Simulation summary

crystal	system	functional	remark	result
non-crystalline HfO₂ carrying 6.7 OH per nm² of surface	O atom (in C4H10O3P; bonded to P, and to Hf of the surface) of reacted BuPO3H2 (split into C4H10O3P (on Hf) and H (on O)), coverage 0.42 × 10¹⁴ cm⁻²	r²SCAN ΔSCF on r²SCAN+rVV10 geometries	not checked against measurements; one small patch, and a learned potential made the glass; other products may be lower	core-level O 1s binding-energy shift (relative to O bonded to P in gaseous BuPO3H2) -0.95 eV; initial-state part of the O 1s shift (relative to O bonded to P in gaseous BuPO3H2) 0.53 eV; final-state (screening) part of the O 1s shift (relative to O bonded to P in gaseous BuPO3H2) -1.48 eV
amorphous mixed oxide of indium, gallium and zinc in the atomic proportions 3:2:1	O atom (of a hydroxyl; neighbours Zn at 2.03 Å (which has 4 O), In at 2.23 Å (5 O), In at 2.24 Å (6 O); H at 0.969 Å; 0.97 Å from the defect) at interstitial H (charge +1; as a hydroxyl; nearest metals Zn at 2.3 Å, In at 2.4 Å, In at 2.6 Å, In at 2.7 Å and In at 3.5 Å)	r²SCAN ΔSCF	a learned potential made the glass; without the cell's charged background, about 0.2 eV higher per unit of positive charge	O 1s XPS binding energy shift vs. the mean over O atoms in the defect-free film 1.56 eV
amorphous In-Ga-Zn oxide (In:Ga:Zn = 2:3:1)	O atom (of a hydroxyl; neighbours Ga at 2.10 Å (which has 6 O), In at 2.29 Å (6 O), Zn at 2.32 Å (5 O); H at 0.989 Å; 0.99 Å from the defect) at interstitial H (charge +1; as a hydroxyl; nearest metals Ga at 2.5 Å, Zn at 2.6 Å, Zn at 2.8 Å, In at 2.9 Å and In at 2.9 Å)	LAK ΔSCF on r²SCAN geometries	a learned potential made the glass; without the cell's charged background, about 0.2 eV higher per unit of positive charge	O 1s XPS binding energy shift vs. the mean over O atoms in the defect-free film 1.02 eV
SiO₂ on InGaZnO₄ (both amorphous)	O atom (bonded to 1 Zn at 1.98 Å and 2 In at 2.01 to 2.03 Å; 3.0 Å from the defect's centre; 1.0 Å into the amorphous InGaZnO4 from the interface) at an O vacancy (charge 0; 2.2 Å into the amorphous InGaZnO4 from the interface) in a stack	HSE06 ΔSCF	atoms' shifts narrowly missed their lab check; one small model of the interface	O 1s binding energy shift relative to the average inside the defect-free amorphous InGaZnO₄ -0.07 eV
Al₂O₃ on SiO₂ (both amorphous)	O atom (bonded to 3 Al at 1.79 to 1.90 Å; 3.4 Å from the defect's centre; 3.8 Å into the amorphous Al2O3 from the other interface) at an O vacancy (charge +2; 4.4 Å into the amorphous Al2O3 from the interface) in a stack	r²SCAN ΔSCF on HSE06 geometries	atoms' shifts narrowly missed their lab check; one small model of the interface; includes a wider rearrangement of the stack	O 1s BE shift vs. the same atom without the defect 1.10 eV
orthorhombic Hf0.5Zr0.5O2 between TiN(111) electrodes with 5.6 more O per nm²	O atom (bonded to 2 Hf at 2.01 to 2.63 Å, 1 Zr at 2.13 Å and 1 La at 2.26 Å; bonded to the added La; 4.0 Å into the orthorhombic Hf0.5Zr0.5O2 from the electrode's outer plane that the polarization points away from) at La on Zr's site (2.9 Å into the orthorhombic Hf0.5Zr0.5O2 from the electrode's outer plane that the polarization points away from) in a stack	LAK ΔSCF on r²SCAN geometries	atoms' shifts narrowly missed their lab check; one small model of the interface; the oxide has a head-to-head domain wall	O 1s BE shift vs. the same atom without the defect -0.32 eV
TaN(001)–amorphous HfO₂–TaN(001) junction with O added at an areal density of 4.8 nm⁻²	added O atom (bonded to 4 Ta at 1.99 to 2.07 Å; 3.2 Å into the electrode from the electrode's outer plane) at interstitial O (3.2 Å into the electrode from the electrode's outer plane) in a stack	r²SCAN ΔSCF	atoms' shifts narrowly missed their lab check; one small model of the interface; the stack has a lower, rebuilt form; includes a wider rearrangement of the stack; the shift's zero is unsure by a few tenths of an eV; includes this model's interface dipole	O 1s CLS vs. the mean BE 3–5.5 Å from the metal in defect-free a-HfO₂ 0.42 eV
α-cristobalite SiO₂(101) at a surface chlorine coverage of 4.9 nm⁻²	O atom (in O3; bonded to O, and to Cl of the surface) of reacted O3 (turned into ClO3 (with Cl from the slab, on Si)), coverage 0.61 × 10¹⁴ cm⁻²	PBEsol ΔSCF on r²SCAN+rVV10 geometries	not checked against measurements; other products may be lower; less sure, as electrons probably drifted into a level that the hole pulls down	O 1s core-level shift (CLS) from O bonded to O in the free O₃ molecule -0.58 eV